Computed values

| Formula | System | Theory | Remark | Barrier height from the separately adsorbed reactants [eV] |
|---|---|---|---|---|
| the reaction Cu(P(CH3)3)(acac)* + H* → Cu(P(CH3)3)* + Hacac* on Cu(111) | Hacac: acetylacetone (enol), acac: acetylacetonate | rev-vdW-DF2 | this method missed its lab check; the path may rise further; only an estimate, as no saddle converged | 0.90 |